First-principles data

| compound | symmetry | case | lab value | theory | remark | result |
|---|---|---|---|---|---|---|
| HfZrN2 | P4/mmm | (110) surface, 6.8 Å film | - | PBE | - | mean density of states in a window of roughly ±0.2 eV centred on E<sub>F</sub> 0.338 states/eV per atom |
| Ti<sub>2</sub>NbCN<sub>2</sub> | Immm | - | - | PBEsol | - | mean density of states in a window of roughly ±0.2 eV centred on E<sub>F</sub> 0.363 states/eV per atom |
| γ-lithium iron(III) oxide | - | - | ordered moment 4.5 μB (tetragonal, for Fe, 77 K) | PBE | not the ground state | mean density of states in a window of roughly ±0.2 eV centred on E<sub>F</sub> 0.638 states/eV per atom; spin polarisation in the vicinity of the Fermi level -29.20 %; maximum local spin moment 3.071 Bohr magnetons |
| Co<sub>2</sub>NiSi<sub>6</sub>(10-10) surface | P-3m1 | 9.8 Å slab | - | PBEsol | - | mean density of states in a window of roughly ±0.2 eV centred on E<sub>F</sub> 0.432 states/eV per atom |
| ZrCuSiAs(100) surface | P4/nmm | 3.6 Å slab | - | PBEsol | - | mean density of states in a window of roughly ±0.2 eV centred on E<sub>F</sub> 0.681 states/eV per atom |
| 3R-Nb<sub>2</sub>CS<sub>2</sub> | - | 2D sheet, 1L | - | rev-vdW-DF2 | - | mean density of states in a window of roughly ±0.2 eV centred on E<sub>F</sub> 0.299 states/eV per atom |
| ScMnAu4 | C2/m | (010) surface, 3.6 Å film | - | PBE | - | mean density of states in a window of roughly ±0.2 eV centred on E<sub>F</sub> 0.539 states/eV per atom; spin polarisation in the vicinity of the Fermi level -30.68 %; maximum local spin moment 4.151 Bohr magnetons |
| IrNi<sub>3</sub> | R-3m | - | - | PBE | - | mean density of states in a window of roughly ±0.2 eV centred on E<sub>F</sub> 1.744 states/eV per atom; mean Fermi speed 2.360 10⁵ m/s; spin polarisation in the vicinity of the Fermi level -42.85 %; maximum local spin moment 0.718 Bohr magnetons |
| Co2PtPd | Pmmm | - | - | PBE | - | mean density of states in a window of roughly ±0.2 eV centred on E<sub>F</sub> 1.197 states/eV per atom; mean Fermi speed 2.902 10⁵ m/s; spin polarisation in the vicinity of the Fermi level -70.67 %; arithmetic mean of the Voigt and Reuss shear moduli 94.68 GPa; Hill-averaged Young's modulus 244.6 GPa; maximum local spin moment 1.907 Bohr magnetons |
| YPd<sub>2</sub>Sb<sub>2</sub>(100) surface | P4/nmm | 4.5 Å slab | - | r2SCAN+rVV10 | - | mean density of states in a window of roughly ±0.2 eV centred on E<sub>F</sub> 0.317 states/eV per atom |
| HfW(110) surface | Pm-3m | 9.3 Å slab | - | PBE | - | mean density of states in a window of roughly ±0.2 eV centred on E<sub>F</sub> 1.391 states/eV per atom |
| NiB | Cmcm | - | - | r2SCAN | - | mean density of states in a window of roughly ±0.2 eV centred on E<sub>F</sub> 0.262 states/eV per atom; mean Fermi speed 5.219 10⁵ m/s |
| YRu<sub>2</sub>P<sub>2</sub>(100) surface | I4/mmm | 6.0 Å slab | - | AM05 | - | mean density of states in a window of roughly ±0.2 eV centred on E<sub>F</sub> 0.567 states/eV per atom |
| Sc<sub>2</sub>ZnPb(110) surface | P4/mmm | 7.4 Å slab | - | LDA | - | mean density of states in a window of roughly ±0.2 eV centred on E<sub>F</sub> 1.008 states/eV per atom |
| MgSc<sub>2</sub>Al(110) surface | Fm-3m | 4.9 Å slab | - | PBEsol | - | mean density of states in a window of roughly ±0.2 eV centred on E<sub>F</sub> 1.518 states/eV per atom |
| B20 chromium monosilicide | - | - | - | r2SCAN | - | mean density of states in a window of roughly ±0.2 eV centred on E<sub>F</sub> 0.966 states/eV per atom |